First-principles data

crystal	space group	theory	result
monoclinic manganese(III) metaphosphate (MnP$_{3}$O$_{9}$)	Cc	r2SCAN+U	C$_{11}$ 105 GPa; C$_{12}$ 21.7 GPa; C$_{13}$ 27.0 GPa; C$_{22}$ 99.6 GPa; C$_{23}$ 20.4 GPa; C$_{33}$ 115 GPa
hexagonal MoAl$_{5}$	P6$_{3}$22	DFT (r2SCAN)	C$_{11}$ 259 GPa; C$_{12}$ 67.9 GPa; C$_{13}$ 61.7 GPa; C$_{33}$ 300 GPa; C$_{44}$ 114 GPa
monoclinic Sc$_{6}$Ge$_{2}$PSe$_{3}$	C2/m	DFT (r2SCAN)	C$_{44}$ 76.0 GPa; C$_{55}$ 52.6 GPa; C$_{66}$ 48.3 GPa; C$_{15}$ 12.6 GPa; C$_{25}$ -5.7 GPa; C$_{35}$ -5.8 GPa
orthorhombic Zr$_{4}$MnN$_{2}$	Cmcm	DFT (r2SCAN)	C$_{44}$ 104 GPa; C$_{55}$ 117 GPa; C$_{66}$ 117 GPa
orthorhombic Pt$_{3}$V$_{2}$S$_{8}$	Pbam	DFT (r2SCAN)	C$_{11}$ 50.2 GPa; C$_{12}$ 20.1 GPa; C$_{13}$ 14.8 GPa; C$_{22}$ 65.4 GPa; C$_{23}$ 18.0 GPa; C$_{33}$ 156 GPa
trigonal BaSrZn$_{2}$O$_{2}$Te$_{2}$	P3m1	DFT (r2SCAN)	C$_{11}$ 93.8 GPa; C$_{12}$ 43.4 GPa; C$_{13}$ 26.2 GPa; C$_{33}$ 72.8 GPa; C$_{44}$ 22.9 GPa; C$_{14}$ -2.2 GPa
Y4Zr3O12	P-1	DFT (r2SCAN)	C$_{11}$ 292 GPa; C$_{12}$ 135 GPa; C$_{13}$ 125 GPa; C$_{22}$ 238 GPa; C$_{23}$ 120 GPa; C$_{33}$ 256 GPa
tetragonal Fr$_{2}$TeBr$_{4}$Cl$_{2}$	I4/mmm	r2SCAN+rVV10	C$_{11}$ 27.8 GPa; C$_{12}$ 6.5 GPa; C$_{13}$ 10.1 GPa; C$_{33}$ 22.4 GPa; C$_{44}$ 10.0 GPa; C$_{66}$ 5.2 GPa
monoclinic RbBa$_{2}$(N$_{3}$)$_{5}$	P2/c	DFT (r2SCAN)	C$_{46}$ 2.2 GPa
monoclinic MgCoO$_{2}$	P2$_{1}$/m	r2SCAN+U	C$_{46}$ 11.2 GPa
monoclinic NbMoTe$_{4}$	Pm	r2SCAN+rVV10	C$_{11}$ 122 GPa; C$_{12}$ 28.0 GPa; C$_{13}$ 15.3 GPa; C$_{22}$ 121 GPa; C$_{23}$ 15.2 GPa; C$_{33}$ 44.5 GPa
triclinic Bi$_{4}$MnFe$_{3}$O$_{12}$	P1	r2SCAN+U	C$_{44}$ 36.7 GPa; C$_{55}$ 46.1 GPa; C$_{66}$ 61.1 GPa; C$_{14}$ 12.9 GPa; C$_{15}$ 17.3 GPa; C$_{16}$ 14.6 GPa
Y5Pt2O12	C2/m	DFT (r2SCAN)	C$_{44}$ 56.6 GPa; C$_{55}$ 68.0 GPa; C$_{66}$ 58.7 GPa; C$_{15}$ 15.1 GPa; C$_{25}$ -3.7 GPa; C$_{35}$ -7.8 GPa
Mg2CuZn	Cmcm	DFT (r2SCAN)	C$_{44}$ 20.8 GPa; C$_{55}$ 39.0 GPa; C$_{66}$ 43.4 GPa
monoclinic RbCr$_{5}$S$_{8}$	C2/m	DFT (r2SCAN)	C$_{11}$ 113 GPa; C$_{12}$ 34.3 GPa; C$_{13}$ 37.5 GPa; C$_{22}$ 152 GPa; C$_{23}$ 35.8 GPa; C$_{33}$ 105 GPa
monoclinic Ca$_{3}$RhGa$_{3}$	C2/m	DFT (r2SCAN)	C$_{11}$ 66.1 GPa; C$_{12}$ 46.0 GPa; C$_{13}$ 23.8 GPa; C$_{22}$ 70.1 GPa; C$_{23}$ 39.8 GPa; C$_{33}$ 109 GPa